Simulation summary

Calculations on the reaction H(surface) + 1/2 Cl2(g) → Cl(surface) + 1/2 H2(g) on silicon (100)-(2×1) with a single hydrogen on each dimer atom, after 3.4 H per nm² are replaced by chlorine (surface area of 1.18 nm² per cell) with rev-vdW-DF2//r2SCAN+rVV10 (remark: r2SCAN+rVV10 missed its lab check on metals) yield a coverage-averaged reaction energy, 0 → this coverage of -1.70 eV. With r2SCAN+rVV10, we obtain for the reaction OH(surface) + 1/2 Br2(g) → Br(surface) + 1/2 O2(g) + 1/2 H2(g) on hydroxylated monoclinic HfO2(001), with 7.6 bridging OH per nm², after replacing 3.8 OH per nm² by Br (1.05 nm² cell) (remark: not checked against measurements) a coverage-averaged reaction energy, 0 → this coverage of 1.95 eV. Calculations on the reaction H2O(g) → O(surface) + H2(g) on H-terminated Si₀.₅Ge₀.₅(100)-(2×1) (one H per dimer atom) after adsorption of 19.6 O atoms/nm² (surface area of 1.23 nm² per cell) with rev-vdW-DF2//r2SCAN+rVV10 (remark: r2SCAN+rVV10 missed its lab check on metals; a rebuilt layer, which a real surface needn't reach; one random arrangement of the alloy) yield a coverage-averaged reaction energy, 0 → this coverage of -1.19 eV. Calculations on the reaction 1/2 F2(g) → F(surface) on initially bare Al(111), after adsorbing 14.5 F per nm² (0.83 nm² cell) with rev-vdW-DF2//r2SCAN+rVV10 (remark: r2SCAN+rVV10 missed its lab check; a rebuilt layer, which a real surface needn't reach) yield a coverage-averaged reaction energy, 0 → this coverage of -4.50 eV and a mean energy change of the reaction on going from 10.9 nm⁻² to this coverage of -4.70 eV.